DFT results

According to r²SCAN+rVV10, Cu₆La₃Ba₃O₁₄ (space group Fmm2) has an elongation of the equilibrium morphology of 1.02, a Wulff shape flatness of 1.066, a Wulff area fraction of the main facet family of 19 %, a surface energy weighted by Wulff facet area fractions of 1.19 J/m2, an energy of formation for a particle 5 nanometres in size of -2.069 eV per atom and a degree of sphericity of the equilibrium crystal habit of 0.96.

According to r2SCAN, Nb₂Y₂C₃ (space group C2/m) has an elongation of the equilibrium morphology of 1.1, a Wulff shape flatness of 1.044, a Wulff area fraction of the main facet family of 59 %, a surface energy weighted by Wulff facet area fractions of 1.64 J/m2, an energy of formation for a particle 5 nanometres in size of -0.352 eV per atom and a degree of sphericity of the equilibrium crystal habit of 0.86.

At the r²SCAN+rVV10 level, Ta₂HfC₃ (space group Immm) shows an elongation of the equilibrium morphology of 1, a Wulff shape flatness of 1.001, a surface energy weighted by Wulff facet area fractions of 2.11 J/m2, an energy of formation for a particle 5 nanometres in size of -0.657 eV per atom and a degree of sphericity of the equilibrium crystal habit of 0.81.

According to r²SCAN+rVV10, Cd₄SeS₃ (space group P-43m) has an elongation of the equilibrium morphology of 1, a Wulff shape flatness of 1, a Wulff area fraction of the main facet family of 96 %, a surface energy weighted by Wulff facet area fractions of 0.55 J/m2, an energy of formation for a particle 5 nanometres in size of -0.652 eV per atom and a degree of sphericity of the equilibrium crystal habit of 0.916.

At the r2SCAN level, NiSi64 (space group R-3m) shows an elongation of the equilibrium morphology of 1.13, a Wulff shape flatness of 1, a Wulff area fraction of the main facet family of 42 %, a surface energy weighted by Wulff facet area fractions of 1.49 J/m2, an energy of formation for a particle 5 nanometres in size of 0.243 eV per atom and a degree of sphericity of the equilibrium crystal habit of 0.96.

According to r2SCAN, Tc₃Y₂Si₄ (space group P2₁/c) has an elongation of the equilibrium morphology of 1.02, a Wulff shape flatness of 1.12, a Wulff area fraction of the main facet family of 21 %, a surface energy weighted by Wulff facet area fractions of 1.741 J/m2, an energy of formation for a particle 5 nanometres in size of -0.534 eV per atom and a degree of sphericity of the equilibrium crystal habit of 0.95.

According to r²SCAN+rVV10, BaZnIn (space group C2/m) has an elongation of the equilibrium morphology of 1.31, a Wulff shape flatness of 1.05, a Wulff area fraction of the main facet family of 29 %, a surface energy weighted by Wulff facet area fractions of 0.61 J/m2, an energy of formation for a particle 5 nanometres in size of -0.272 eV per atom and a degree of sphericity of the equilibrium crystal habit of 0.90.

According to r2SCAN, Hf2Zr3N4 (space group P-3m1) has an elongation of the equilibrium morphology of 1.03, a Wulff shape flatness of 1, a Wulff area fraction of the main facet family of 91 %, a surface energy weighted by Wulff facet area fractions of 1.673 J/m2, an energy of formation for a particle 5 nanometres in size of -1.551 eV per atom and a degree of sphericity of the equilibrium crystal habit of 0.83.

According to r²SCAN+rVV10, PdEr₄Te₃ (space group Cmmm) has an elongation of the equilibrium morphology of 1, a Wulff shape flatness of 1.02, a Wulff area fraction of the main facet family of 56 %, a surface energy weighted by Wulff facet area fractions of 0.80 J/m2, an energy of formation for a particle 5 nanometres in size of -1.154 eV per atom and a degree of sphericity of the equilibrium crystal habit of 0.87.

At the r2SCAN level, Ti3Cu4Ga4 (space group Immm) shows an elongation of the equilibrium morphology of 1.09, a Wulff shape flatness of 1.133, a Wulff area fraction of the main facet family of 37 %, a surface energy weighted by Wulff facet area fractions of 1.63 J/m2, an energy of formation for a particle 5 nanometres in size of -0.144 eV per atom and a degree of sphericity of the equilibrium crystal habit of 0.94.

According to r2SCAN, C15 Ir₂Sc (space group Fd-3m) has an elongation of the equilibrium morphology of 1, a Wulff shape flatness of 1, a surface energy weighted by Wulff facet area fractions of 2.216 J/m2, an energy of formation for a particle 5 nanometres in size of -0.531 eV per atom and a degree of sphericity of the equilibrium crystal habit of 0.99.

According to r2SCAN, Sc₅Ge₂Te₂ (space group Cmce) has an elongation of the equilibrium morphology of 1, a Wulff shape flatness of 2.063, a Wulff area fraction of the main facet family of 48 %, a surface energy weighted by Wulff facet area fractions of 0.74 J/m2, an energy of formation for a particle 5 nanometres in size of -0.953 eV per atom and a degree of sphericity of the equilibrium crystal habit of 0.84.

According to r2SCAN, Cu₂Sr₃O₆ (space group I4/mmm) (remark: with most of the surface rearranged) has an elongation of the equilibrium morphology of 1, a Wulff shape flatness of 1.27, a surface energy weighted by Wulff facet area fractions of 0.78 J/m2, an energy of formation for a particle 5 nanometres in size of -1.894 eV per atom, a degree of sphericity of the equilibrium crystal habit of 0.90 and a contribution of {001} to the surface area of the equilibrium crystal shape (ECS) of 35 %.

According to r2SCAN, Ni₂Y₄C₅ (space group Pmm2) has an elongation of the equilibrium morphology of 1.1, a Wulff shape flatness of 1.05, a surface energy weighted by Wulff facet area fractions of 1.41 J/m2, an energy of formation for a particle 5 nanometres in size of -0.301 eV per atom and a degree of sphericity of the equilibrium crystal habit of 0.88.

At the r2SCAN level, La2MgRhO6 (space group P21/c) shows an elongation of the equilibrium morphology of 1.03, a Wulff shape flatness of 1.03, a surface energy weighted by Wulff facet area fractions of 1.411 J/m2, an energy of formation for a particle 5 nanometres in size of -2.656 eV per atom and a degree of sphericity of the equilibrium crystal habit of 0.94.

According to r2SCAN, ZnCN2 (space group I-42d) has an elongation of the equilibrium morphology of 2.349, a Wulff shape flatness of 1, a Wulff area fraction of the main facet family of 74 %, a surface energy weighted by Wulff facet area fractions of 0.54 J/m2, an energy of formation for a particle 5 nanometres in size of -0.083 eV per atom and a degree of sphericity of the equilibrium crystal habit of 0.80.

According to r²SCAN+rVV10, SnHgLi₂Se₄ (space group I-42m) (remark: with most of the surface rearranged) has an elongation of the equilibrium morphology of 1, a Wulff shape flatness of 1.032, a Wulff area fraction of the main facet family of 65 %, a surface energy weighted by Wulff facet area fractions of 0.48 J/m2, an energy of formation for a particle 5 nanometres in size of -0.686 eV per atom and a degree of sphericity of the equilibrium crystal habit of 0.93.

According to r²SCAN+rVV10, SrLiBS₃ (space group Pnma) has an elongation of the equilibrium morphology of 1.25, a Wulff shape flatness of 1.01, a Wulff area fraction of the main facet family of 32 %, a surface energy weighted by Wulff facet area fractions of 0.531 J/m2, an energy of formation for a particle 5 nanometres in size of -1.367 eV per atom and a degree of sphericity of the equilibrium crystal habit of 0.87.

According to r2SCAN, Hf4SiC2 (space group Cmcm) has an elongation of the equilibrium morphology of 1.1, a Wulff shape flatness of 1.029, a Wulff area fraction of the main facet family of 53 %, a surface energy weighted by Wulff facet area fractions of 2.08 J/m2, an energy of formation for a particle 5 nanometres in size of -0.625 eV per atom and a degree of sphericity of the equilibrium crystal habit of 0.89.

At the r²SCAN+rVV10 level, Ag₃TeS (space group P-1) (remark: with most of the surface rearranged) shows an elongation of the equilibrium morphology of 1.05, a Wulff shape flatness of 1.353, a Wulff area fraction of the main facet family of 18 %, a surface energy weighted by Wulff facet area fractions of 0.43 J/m2, an energy of formation for a particle 5 nanometres in size of 0.044 eV per atom and a degree of sphericity of the equilibrium crystal habit of 0.91.

At the r2SCAN level, Ti5NbC3 (space group C2/m) (remark: with most of the surface rearranged) shows an elongation of the equilibrium morphology of 1.16, a Wulff shape flatness of 1, a Wulff area fraction of the main facet family of 25 %, a surface energy weighted by Wulff facet area fractions of 2.588 J/m2, an energy of formation for a particle 5 nanometres in size of -0.437 eV per atom and a degree of sphericity of the equilibrium crystal habit of 0.94.

At the r²SCAN+U level, thortveitite-type manganese pyroarsenate shows an elongation of the equilibrium morphology of 1.165, a Wulff shape flatness of 1.15, a Wulff area fraction of the main facet family of 50 %, a surface energy weighted by Wulff facet area fractions of 0.67 J/m2, an energy of formation for a particle 5 nanometres in size of -1.681 eV per atom and a degree of sphericity of the equilibrium crystal habit of 0.89.

At the r²SCAN+rVV10 level, SnIr₂La₂ (space group C2/c) shows an elongation of the equilibrium morphology of 1.07, a Wulff shape flatness of 1.033, a Wulff area fraction of the main facet family of 19 %, a surface energy weighted by Wulff facet area fractions of 1.27 J/m2, an energy of formation for a particle 5 nanometres in size of -0.619 eV per atom and a degree of sphericity of the equilibrium crystal habit of 0.95.

According to r2SCAN, farringtonite-type MgCo₂P₂O₈ has an elongation of the equilibrium morphology of 1.31, a surface energy weighted by Wulff facet area fractions of 0.734 J/m2 and an energy of formation for a particle 5 nanometres in size of -2.149 eV per atom.